Simulation summary

Formula, Symmetry, Theory, DOS within ~0.2 eV of EF [states/eV per atom], DOS spin polarization near EF [%], Maximum local spin moment [Bohr magnetons]
ZrTiFe2H2, Amm2, PBE, 0.765, -17.31, 0.326